First-principles data

DFT-PBEsol run on CaMgV₄O₁₀ (Amm2) (remark: doubtful: the cell and its end members may not have kept one structure) finished: ΔE_mix vs. Cmcm MgV₂O₅ and Cmcm CaV₂O₅ = 11.57 meV per atom